[PBE+D3(BJ)] Cs2HgTe2 (Pbam), on the lattice of Cs2HgSe2: CBM effective mass = 0.45 m₀
[DFT-PBEsol] In2AlP2As (P3m1), on the lattice of In2GaP2As: G_VRH = 33.22 GPa, VRH Young's modulus = 85.73 GPa, c11 = 118.8 GPa, c12 = 45.61 GPa, c13 = 38.51 GPa
[PET-OMat-S (machine-learned potential)] SnSiGe2 (P3m1), -1.6% biaxial strain in the (0001) plane: strain energy = 5.125 meV per atom, mean in-plane normal stress in the tension-positive convention = -2.029 GPa
[DFT-PBEsol] MgZnO₂ (No. 156), at a pressure of 6 GPa: static relative permittivity = 7.1
[GFN1-xTB (tight binding)] GaN (gallium mononitride), under biaxial strain of +2.4% in the (11-20) plane: strain energy = 8.941 meV per atom, mean in-plane normal stress in the tension-positive convention = 4.474 GPa
[DFT-PBEsol] Tl (elemental thallium) (No. 194): Debye temperature (elastic) = 81.39 K; vs experiment: Debye temperature = 90 K (calorimetric, fit at T near theta/2)
[DFT (r2SCAN)] Ni₂GeSi (No. 26): density of states at the Fermi level = 0.279 states/eV per atom
[PBE+D3(BJ)] ZnSe (zinc monoselenide): theoretical Eg^dir = 1.301 eV; vs experiment: band gap = 2.7 eV (bulk)
[DFT-PBEsol] ScHfFe₄ (No. 216): formation energy per atom = -0.34 eV per atom
[PET-OMat-S (machine-learned potential)] NbSi₅C₆ (No. 156): formation energy per atom = -0.11 eV per atom
[SevenNet-0 (machine-learned potential)] rutile SnO2 (P42/mnm): c44 = 74.27 GPa, ν (Hill average) = 0.300; vs experiment: C44 = 103.1 GPa (cassiterite (rutile structure), 298 K), Poisson's ratio = 0.291 (polycrystal, 293 K)
[DFT-PBEsol] Al₆Sb₅As (No. 6): CBM effective mass = 0.13 m₀